Computed values

CdCo2SnO6 (space group R3) was studied in DFT-PBEsol, where its electron band mass equals 2.42 m_e.

Rb2CsScF6 (space group I4/m) (+2.4% biaxial strain in the (110) plane) was studied in LAK, where its electron band mass equals 0.52 m_e.

Within DFT-PBE, ScLaO$_{3}$ (space group No. 156) (at 2 gigapascals) is found to have an electron band mass of 1.06 m_e.

ScLiF$_{4}$ (space group No. 166) (strained +3% in shear between [0001] and [1$\bar{1}$00]) was studied in LAK (remark: doubtful), where its electron band mass equals 7.41 m_e.